First-principles data

Within GGA-PBEsol, a neutral H vacancy (4-fold site) in BaCa2Ti2H14 in I4/mmm (38-atom cell, from the pure elements) is found to have a formation energy E_f of 0.92 eV.
Neutral N in an interstitial position in C1 O1 Zr6 in R32, rhombohedral (32-atom simulation cell, with respect to the elemental phases) was studied in GGA-PBEsol, where its formation energy E_f equals -3.80 eV.
Neutral P on the Ga site (next to 1 N) in Al2 Ga2 N1 P3 in P3m1, trigonal (32-atom simulation cell, with respect to the elemental phases) was studied in HSE (remark: doubtful: it includes the strain energy of another functional's geometry), where its formation energy E_f equals 2.59 eV.
Within GGA-PBEsol, a neutral vacancy on the Zn sublattice (site 1 of 4) in S3 Te1 Zn4 in R3m, rhombohedral (32-atom simulation cell, with respect to the elemental phases) (remark: doubtful) is found to have a formation energy E_f of 2.04 eV.
Neutral N in an interstitial position in Ag3 Al6 Ga2 in R-3m, rhombohedral (44-atom simulation cell, with respect to the elemental phases) was studied in r²SCAN, where its formation energy E_f equals -1.45 eV.
A neutral vacancy on the O sublattice (site 4 of 4) in Mg4 O8 Si1 Sn1 in P3m1, trigonal (42-atom simulation cell, with respect to the elemental phases) was studied in MACE-MPA-0+D3(BJ) (machine-learned potential), where its formation energy E_f equals 3.66 eV.
Neutral Sc on the Te site in Rh1 Sc6 Te2 in P31m, trigonal (27-atom simulation cell, with respect to the elemental phases) was studied in SevenNet-0 (machine-learned potential), where its formation energy E_f equals 2.39 eV.
Within vdW-DF3-opt2, a neutral Cl interstitial in ScHCl in R-3m (24-atom cell, from the pure elements) (remark: doubtful: it includes the strain energy of another functional's geometry) is found to have a formation energy E_f of 1.19 eV.
Within r2SCAN+rVV10, a neutral vacancy on the I sublattice in As1 I6 Mn1 Tl1 in P312, trigonal (27-atom simulation cell, with respect to the elemental phases) (remark: doubtful: it includes the strain energy of another functional's geometry) is found to have a formation energy E_f of 2.05 eV.
Within PET-OMat-S (machine-learned potential), a neutral Pt vacancy (9-fold site) in ThPtAl in P31m (54-atom cell, from the pure elements) is found to have a formation energy E_f of 3.27 eV.
Within r2SCAN+rVV10, neutral vanadium on the Al site (next to 7 Fe and 7 V) in Al2 Fe3 V3 in R3m, rhombohedral (32-atom simulation cell, with respect to the elemental phases) (remark: doubtful: it includes the strain energy of another functional's geometry) is found to have a formation energy E_f of 1.01 eV.
Within PET-OMat-S (machine-learned potential), a neutral vacancy on the Ba sublattice (13-fold site) in Ba2 S1 in P4/nmm, tetragonal (24-atom cell, S-rich growth conditions) is found to have a formation energy E_f of -1.29 eV.